r²SCAN gives HgBa₂TeO₆ (C2/m, monoclinic) a shortest Te–O distance of 1.92 Å, a shortest Hg–O distance of 2.15 Å and a shortest Ba–O distance of 2.69 Å. r²SCAN predicts that AcBaBS₄ (P2₁/m, monoclinic) has a ΔE_hull of 9 meV per atom, an E_coh of 5.22 eV per atom, a D_calc of 4.92 g cm⁻³ and a spin-orbit-corrected formation energy per atom of -1.850 eV per atom.